{"formula": "Mg2Ge2As3P", "sg": "C2", "xc": "DFT-PBEsol", "hole effective mass (harmonic mean over directions) [mₑ]": 0.173, "modulus of rigidity (Hill average) [GPa]": 26.05, "modulus of elasticity (Hill average) [GPa]": 68.23, "frequency of the highest optical mode at Γ in the computed cell [cm^-1]": 357.4, "mixing enthalpy with respect to I-42d MgGeP2 and I-42d MgGeAs2 [meV/atom]": 1.811, "Poisson's ratio (Voigt–Reuss–Hill average)": 0.309}
{"formula": "SrCaBi2B2S8", "sg": "#8", "xc": "DFT-r2SCAN", "remark": "doubtful: the cell and its end members may not have kept one structure", "mixing enthalpy with respect to C2/m SrBiBS4 and C2/m CaBiBS4 [meV/atom]": 6.084}
{"formula": "AcScTeO6", "sg": "P312", "case": "-1% uniaxial strain along [0001]", "xc": "DFT-r2SCAN", "mean atomic volume [Å3/atom]": 14.7}
{"formula": "InGaGe2O7", "sg": "Imma", "xc": "DFT-HSE06", "remark": "doubtful: the cell and its end members may not have kept one structure", "mixing enthalpy with respect to Fd-3m In2Ge2O7 and Fd-3m Ga2Ge2O7 [meV/atom]": -5.217}
{"formula": "ScCdAlO4", "sg": "#160", "xc": "DFT-PBEsol", "static relative permittivity": 13.9}
{"formula": "ZrPd3B", "sg": "#221", "xc": "DFT-PBEsol", "mean atomic volume [Å3/atom]": 14.7}
{"formula": "w-boron nitride", "expt.": "BN (phase not stated): band gap 6.0 eV", "xc": "DD-r2SCANH", "computed energy band gap [eV]": 7.42}
{"formula": "BaHgBiH", "sg": "#129", "xc": "DFT-r2SCAN", "lowest zone-centre optic mode frequency (negative when imaginary) [cm^-1]": 27.75}